r2SCAN+rVV10 predicts that Bi2HfS5 (Pnma) has a total magnetic moment per atom of 0.00 Bohr magnetons per atom.
r²SCAN gives the (110) face of VMn (Pm-3m) a vacuum work function of 4.51 eV.